{"formula": "monoclinic SrHfSnS5", "sg": "C2/m", "xc": "r2SCAN meta-GGA", "calculated E_g (direct) [eV]": 1.02}
{"formula": "orthorhombic Cu5MnO4", "sg": "Immm", "xc": "r2SCAN+U", "mass density [g/cc]": 4.45, "formation energy ΔE_cp relative to the most competing phases [meV atom⁻¹]": 156}
{"formula": "MgMo2O4", "sg": "Fd-3m", "xc": "r2SCAN+U", "remark": "not an altermagnet", "spin polarisation of the current along its most favourable direction [%]": 0.00, "maximum altermagnetic spin splitting [eV]": 0.00, "average altermagnetic spin splitting [eV]": 0.000}
{"formula": "orthorhombic V3CrNi8", "sg": "Fmmm", "xc": "DFT (PBEsol)", "mean atomic volume [Å^3/atom]": 10.9}
{"formula": "tetragonal Hf2V5Ni3", "sg": "P4/mmm", "xc": "r2SCAN meta-GGA", "mean atomic volume [Å^3/atom]": 14.1}
{"formula": "tetragonal AgCuGa2Se4", "sg": "I-4", "xc": "HSE06 hybrid DFT", "calculated bandgap [eV]": 1.31}
{"formula": "Ge2MoO7", "sg": "I212121", "xc": "r2SCAN+rVV10", "mean atomic volume [Å^3/atom]": 14.7}
{"formula": "trigonal NiPd3Cu2", "sg": "P-3m1", "xc": "DFT (PBEsol)", "formation energy from the elements [eV per atom]": -0.02}
{"formula": "monoclinic SnTaO3", "sg": "C2", "xc": "r2SCAN meta-GGA", "net magnetic moment μ [μ_B/atom]": 0.00}
{"formula": "orthorhombic Li2Mn2GeO5", "sg": "Cmc2_1", "xc": "r2SCAN meta-GGA", "shear modulus G [GPa]": 32, "modulus of elasticity [GPa]": 86}
{"formula": "monoclinic Fe5V4O15", "sg": "C2/c", "xc": "HSE06 hybrid DFT", "HSE06-calculated average altermagnetic (AM) splitting of opposite-spin bands [eV]": 0.122}
{"formula": "trigonal Fe2TiS4", "sg": "P-3m1", "xc": "r2SCAN meta-GGA", "mean atomic volume [Å^3/atom]": 19.7}
{"formula": "tetragonal HoOBr", "sg": "P4/nmm", "xc": "HSE06 hybrid DFT", "remark": "4f levels left out", "calculated E_g (direct) [eV]": 5.59}
{"formula": "orthorhombic MnFe2O4", "sg": "Cmcm", "xc": "the RPA on the spins' coupling (on r2SCAN+U's orbitals)", "RPA energy gain of ferromagnetic over antiparallel alignment [meV per magnetic atom]": -128}
{"formula": "Co2GaTaS6", "sg": "I-4m2", "xc": "r2SCAN+rVV10", "remark": "the magnetic order is undecided", "max. atomic moment [Bohr magnetons]": 0.44, "magnetic polarization J [T]": 0.03, "absolute value of the spin polarization at E_F [%]": 50, "energetic preference for ferromagnetism over the lowest-lying alternative ordering [meV per magnetic atom]": 0.0}
{"formula": "tetragonal Ni3CdZn4(103) surface", "sg": "I-42m", "case": "no spin", "xc": "r2SCAN+rVV10", "E_surf [J/m2]": 0.26}